| Crystal | Case | Functional | Remark | Result |
|---|---|---|---|---|
| Al0.25Ga0.75N capped with Si3N4 on its polar surfaces | N vacancy (charge 0; spin moment 1 μB; 5.8 Å into the Al0.25Ga0.75N from the interface at the N face (000-1) of Al0.25Ga0.75N; nearest its centre are Al at 1.8 Å, Ga at 1.8 Å and Ga at 1.9 Å) in a stack | PBEsol on HSE06 geometries | atoms' shifts narrowly missed their lab check; one small model of the interface | initial-state N 1s binding-energy shift caused by the defect (mean over 2 atoms 3.1 Å from the defect's centre, the highest in value of 3 sorts there) 0.09 eV; defect-induced N 1s BE shift without final-state effects (one atom 3.2 Å from the defect center, 3rd highest signed value of the 3 site types there) -0.27 eV; initial-state defect-induced N 1s BE shift (mean of 2 atoms, 3.2 Å from the defect's centre, 2nd highest of 3 sorts there) -0.08 eV; defect-induced initial-state N 1s binding-energy shift for one atom 3.2 Å from the defect center (highest value among 3 site types at that distance) 0.06 eV; mean initial-state N 1s core-electron binding energy shift (ΔCEBE) induced by the defect on 3 atoms lying 3.3 Å from its centre -0.23 eV; change in initial-state Ga 2p binding energy caused by the defect at one atom 3.3 Å from its centre -0.15 eV |
| GaN capped with Si3N4 on its polar surfaces | N vacancy (charge -1; 4.0 Å into the amorphous Si3N4 from the interface at the N face (000-1) of GaN; nearest its centre are Si at 1.3 Å, Si at 2.1 Å and N at 2.3 Å) in a stack | PBEsol on HSE06 geometries | atoms' shifts narrowly missed their lab check; one small model of the interface; a bond of the stack has broken | change in initial-state N 1s binding energy caused by the defect at one atom 3.1 Å from its centre -0.49 eV; change in initial-state Si 2p binding energy caused by the defect at one atom 3.2 Å from its centre -0.46 eV; change in initial-state Si 2p binding energy caused by the defect at one atom 3.3 Å from its centre -0.48 eV; change in initial-state Si 2p binding energy caused by the defect at one atom 3.4 Å from its centre -0.28 eV |
| SiO2 on the polar faces of GaN | Ga dangling bond (backed by three N) with Ge in place of the Ga (charge +2; 1.2 Å into the GaN from the interface at the Ga face (0001) of GaN; nearest its centre are Ge at 0.0 Å, N at 1.8 Å and N at 1.8 Å) in a stack | PBEsol on HSE06 geometries | atoms' shifts narrowly missed their lab check; one small model of the interface | defect-induced N 1s BE shift without final-state effects (one atom 1.8 Å from the defect center, 3rd highest signed value of the 3 site types there) 1.91 eV; initial-state N 1s core-level shift (CLS) in binding energy due to the defect for a single atom at 1.8 Å from its centre (2nd highest in value of 3 inequivalent sites there) 2.01 eV; defect-induced initial-state N 1s binding-energy shift for one atom 1.8 Å from the defect center (highest value among 3 site types at that distance) 2.07 eV; change in initial-state N 1s binding energy caused by the defect at one atom 2.8 Å from its centre 1.15 eV; defect-induced initial-state Ga 2p binding-energy shift for one atom 2.9 Å from the defect center (lower-valued of 2 site types at that distance) 1.18 eV; initial-state contribution to the defect-induced Ga 2p binding-energy shift ΔE_B of an individual atom 2.9 Å from the defect center (algebraically higher of 2 distinct shifts at that distance) 1.25 eV |
| nitrided SiO2 on 4H-SiC(11-20) | interstitial H (charge +1; 1.9 Å into the 4H-SiC from the interface; nearest its centre are H at 0.0 Å, N at 1.0 Å and Si at 2.0 Å) in a stack | PBEsol on HSE06 geometries | atoms' shifts narrowly missed their lab check; one small model of the interface | change in initial-state N 1s binding energy caused by the defect at one atom 1.0 Å from its centre 2.13 eV; defect-induced Si 2p BE shift without final-state effects (one atom 2.0 Å from the defect center, 3rd highest signed value of the 3 site types there) 0.95 eV; initial-state Si 2p core-level shift (CLS) in binding energy due to the defect for a single atom at 2.0 Å from its centre (2nd highest in value of 3 inequivalent sites there) 1.03 eV; defect-induced initial-state Si 2p binding-energy shift for one atom 2.0 Å from the defect center (highest value among 3 site types at that distance) 1.09 eV; change in initial-state C 1s binding energy caused by the defect at one atom 2.0 Å from its centre 0.71 eV; mean initial-state C 1s core-electron binding energy shift (ΔCEBE) induced by the defect on 2 atoms lying 2.1 Å from its centre 0.73 eV |
| orthorhombic Hf0.5Zr0.5O2 between TiN(111) electrodes | F on O's site (1.1 Å outside the electrode's outer plane that the polarization points towards; nearest its centre are F at 0.0 Å, Zr at 2.2 Å and Ti at 2.2 Å) in a stack | PBEsol on r²SCAN geometries | atoms' shifts narrowly missed their lab check; one small model of the interface; includes a wider rearrangement of the stack; atoms move off their sites; the stack's own moments are left out | defect-induced initial-state N 1s binding-energy shift for one atom 2.8 Å from the defect center (lower-valued of 2 site types at that distance) -0.11 eV; initial-state contribution to the defect-induced N 1s binding-energy shift ΔE_B of an individual atom 2.8 Å from the defect center (algebraically higher of 2 distinct shifts at that distance) -0.04 eV; change in initial-state O 1s binding energy caused by the defect at one atom 2.9 Å from its centre 0.02 eV; change in initial-state N 1s binding energy caused by the defect at one atom 3.0 Å from its centre -0.48 eV; defect-induced initial-state O 1s binding-energy shift for one atom 3.0 Å from the defect center (lower-valued of 2 site types at that distance) 0.05 eV; initial-state contribution to the defect-induced O 1s binding-energy shift ΔE_B of an individual atom 3.0 Å from the defect center (algebraically higher of 2 distinct shifts at that distance) 0.23 eV |